{"formula": "monoclinic ZnCd4MgSe3S3", "sg": "Pm", "xc": "revTPSS", "remark": "doubtful: it includes the strain energy of another functional's geometry", "energy relative to the composition-weighted average of MgCd4ZnSe6 and MgCd4ZnS6 in their Pm forms [meV/atom]": 6.451}